Formula & Space group & Theory & Band gap pressure coefficient [meV/GPa] & Theoretical band-gap deformation potential dE_g/d ln V [eV] & Theoretical change in the smallest direct energy gap per unit volumetric strain [eV] & Inverse volume compressibility [GPa] \\
\hline
strontium dialuminate & Pmn21, orthorhombic & r2SCAN & 73.9 & -3.21 & -3.99 & 43.5 \\